{"compound": "SnPb3Se4", "space_group": "Pm-3m", "method": "PBE0", "remark": "doubtful: it includes the strain energy of another functional's geometry", "mixing enthalpy with respect to Fm-3m PbSe and Fm-3m SnSe [meV per atom]": 18.73}